Calculated properties

Calculations on the recoil ejection of GeH from the surface of Ge(100)-(2×1), with one OH and one H on each dimer, and every OH on the same side of the row (kick along the outward normal to the group GeH as a whole, which has 3 Ge-Ge bonds to the surface and whose Ge lies 2.12 Å below the highest atom, 1.28 nm² cell at 0 K, one trajectory after a recoil of 8.223 eV) with r²SCAN molecular dynamics yield a GeH height at 11.8 fs relative to its initial position of 0.54 Å, a GeH height at 23.8 fs relative to its initial position of 1.03 Å, a GeH height at 38.8 fs relative to its initial position of 1.54 Å, a GeH height at 55.3 fs relative to its initial position of 2.01 Å, a GeH height at 75.67 fs relative to its initial position of 2.52 Å and a GeH height at 98.26 fs relative to its initial position of 3.01 Å.